We ran PBEsol at r2SCAN's lattice on a defect pair of H at an interstitial site and a substitutional Ca impurity at the Hf site in monoclinic HfO2 (charge -1, C1 symmetry, local vibrational mode: the highest of 3, mainly a stretch of O-H) (remark: rough, as the stretch pulls hard on its neighbours) and found that its ν_harm is 2748 cm-1.
When the band of the Al-O stretch of OH bonded to two Al (mixed with the bend of OH bonded to two Al; motion of the slab's own bonds; the higher in wavenumber of 2 such; one mode per cell) at the reacting site after the step O-H* + MoOCl4 → O-MoOCl3* + HCl on hydroxyl-terminated α-Al2O3(0001) (15.3 μ-OH/nm²) (1.4 nm² per periodic cell) is calculated with GGA-PBEsol (remark: such values missed their lab check in r2SCAN+rVV10; the product may have lower forms; less sure, as it couples to atoms that were held), the ν̃_harm is 712 cm-1.
We ran r2SCAN+rVV10 on the band of the Si-H stretch of SiH bonded to three Si (2 modes per cell) at the reacting site after the step Si-H* + RuCp2 → Si-Ru(C5H5)* + CpH on Si(100)-(2×1), with one H on each dimer atom (1.2 nm² cell) (remark: the product may have lower forms) and found that its intensity-weighted band centre (harmonic) is 2137 cm-1, its ν_anh (Morse estimate) is 2057 cm-1 and its harmonic band position after H → D exchange is 1537 cm-1.
When the band of the Si-H stretch of SiH bonded to two Cl and Ge (one mode per cell) at the reacting site after the step SiH2Cl2(g) → SiHCl2* + H* (at two bonded surface atoms (bare Ge and bare Ge)) on otherwise H-passivated (110) surface of Ge (1.4 nm² per periodic cell) is calculated with r2SCAN+rVV10 (remark: the product may have lower forms), the ν̃_harm is 2243 cm-1, the ν_anh (Morse estimate) is 2163 cm-1 and the harmonic band position after H → D exchange is 1614 cm-1.
We ran GGA-PBEsol on the band of the Zr-Cl stretch of Cl bonded to Zr (mixed with the skeletal bend at Hf bonded to five O; one mode per cell) at the reacting site after the step Hf-O-H* + ZrCl4 → Hf-O-ZrCl3* + HCl (earlier: HfCl4 binds at O-H and loses Cl as HCl, then H2O replaces the grafted group's Cl with OH, releasing HCl (three times)) on α-cristobalite SiO2(101) with 4.9 single silanols per nm² (1.6 nm² cell) (remark: such values missed their lab check in r2SCAN+rVV10; the product may have lower forms; less sure, as it couples to atoms that were held) and found that its ν̃_harm is 300 cm-1.
We ran GGA-PBEsol on the band of the Si-C stretch of CH3 bonded to Si (mixed with the rock of CH3 bonded to Si; bend of NH bonded to two Si; one mode per cell) at the reacting site after the step N-H* + SiMe3Cl → N-SiMe3* + HCl on β-Si3N4(0001) with 6.0 NH2/nm² and 6.0 NH/nm² (1.5 nm² per periodic cell) (remark: such values missed their lab check in r2SCAN+rVV10; the product may have lower forms; less sure, as it couples to atoms that were held) and found that its ν̃_harm is 685 cm-1.
We ran ωB97X-D3(BJ) on gaseous GaI3⁺ (doublet, cation of: gallium triiodide) and found that its harmonic frequency 1 of 6 (lowest to highest) is 52 cm-1, its harmonic frequency 2 of 6 (lowest to highest) is 78 cm-1, its harmonic frequency 3 of 6 (lowest to highest) is 94 cm-1, its harmonic frequency 4 of 6 (lowest to highest) is 179 cm-1, its harmonic frequency 5 of 6 (lowest to highest) is 205 cm-1 and its harmonic frequency 6 of 6 (lowest to highest) is 373 cm-1.